barium ozonide (BaO<sub>6</sub>) [No. 68] by r2SCAN+rVV10 → total magnetic moment per atom 0.00 μB per atom
monoclinic GdBi₆Ge₅SbTe₁₄ [No. 8] by PBE0 → bandgap calculated with the PBE0 hybrid functional 1.70 eV